DFT results

Ba2Li2PSb (#187) / r2SCAN / formation energy from the elements: -1.1 eV/atom
Ti3MoC3N (R3m), (11-20) surface, 7.6 Å film / r2SCAN / E_vac − EF: 3.7 eV
AuCu2Ag5 (#25) / mBEEF (remark: doubtful: it includes the strain energy of another functional's geometry) / formation energy from the elements: 0.0 eV/atom
AlFe6Ge (#187), substitutional manganese on the iron site (site 1 of 2), 1 in 18 / HSE06 / electronic DOS in a window of about ±0.4 eV centered on the Fermi energy: 0.330 states/eV per atom / spin polarization near EF: -26.36 % / total magnetization of the cell: 50.27 Bohr magnetons / largest atomic spin magnetic moment: 3.687 Bohr magnetons